Simulation summary

crystal & system & method & remark & energy change on moving Si from the middle of the film to this site (negative if favorable) [eV per Si] \\
\hline
T-phase (P42/nmc) Hf0.5Zr0.5O2 (101) film with 6 layers of metal ions and vacuum on both sides & indexed on a 3.6 × 3.6 × 5.2 Å cell, Hf and Zr in alternate planes, 1×2 cell, bare, doped with 1 Si for Hf per 90 Å² cell, dopants in the outermost cation layer at the face with the lower vacuum level before doping & LDA on r2SCAN+rVV10 geometries & the same calculation in r2SCAN+rVV10 missed its lab check & 0.044 \\